Computed values

## FeRh2Co (I-4m2)
r2SCAN meta-GGA results
D(E) averaged from about 0.2 eV below to about 0.2 eV above E_F: 1.057 states/eV per atom
average band velocity magnitude at E_F: 2.622 10⁵ m/s
spin polarization near E_F: 5.72 %
maximum site-projected spin moment: 3.085 μ_B

## MgIn4Ga4 (0 0 1) surface (I4/mmm), 4.7 Å film
GAM results
remark: doubtful
D(E) averaged from about 0.2 eV below to about 0.2 eV above E_F: 0.360 states/eV per atom